{"formula": "monoclinic TaNbRuCu", "sg": "No. 10", "xc": "r2SCAN+rVV10", "formation energy [eV atom⁻¹]": -0.09}
{"formula": "Y6Ge3SeS2", "sg": "C2/m", "xc": "PET-OMAD-S (machine-learned potential)", "formation energy [eV atom⁻¹]": -1.53}
{"formula": "tetragonal Rh2CoSb", "sg": "No. 139", "xc": "RPA@PBEsol", "remark": "doubtful: it includes the strain energy of another functional's geometry", "formation energy [eV atom⁻¹]": -0.25}
{"formula": "tetragonal In2AsBi", "sg": "No. 122", "xc": "DFT (PBEsol)", "formation energy [eV atom⁻¹]": -0.05}